Simulation summary

formula	symmetry	case	functional	result
(111) G-phase Sc$_{6}$Co$_{16}$Si$_{7}$ surface	-	-	DFT-r2SCAN	specific surface energy 2.01 J m-2
La2AuSi3	Fmmm	-	DFT-r2SCAN	net spin moment 0.00 μ_B/atom
fluoralforsite (barium fluoride phosphate)	-	-	G0W0 from r²SCAN	theoretical E$_{g}$ (G0W0) 8.23 eV
Hf2CoIn	C2/m	(20-1) surface, no spin	r²SCAN+rVV10	electron work function 3.87 eV